Q: What does r2SCAN meta-GGA give for tetragonal Hf2Ir2Co2InSn [P-4m2] (in the unit cell of Hf2Ir2Co2ZnIn)?
A: The density of states within about 0.2 eV of the Fermi energy is 0.242 states/eV per atom, the spin polarization near the Fermi level is 98.29 % and the highest spin moment of any atom is 1.478 μB.

Task: estimate the v2-sregTM result for monoclinic Ca2MnBiO6 [C2/m].
Answer: density of states within about 0.2 eV of the Fermi energy 0.215 states/eV per atom, spin polarization near the Fermi level 14.24 % and highest spin moment of any atom 2.734 μB

Q: What does DFT (PBEsol) give for Nb3Cu4 [I4/mmm]?
A: The density of states within about 0.2 eV of the Fermi energy is 0.683 states/eV per atom.

Task: estimate the DFT-LDA result for famatinite Cu3SbS4 [I-42m] (+1.6% strain along [110], no Poisson relaxation).
Answer: density of states within about 0.2 eV of the Fermi energy 0.194 states/eV per atom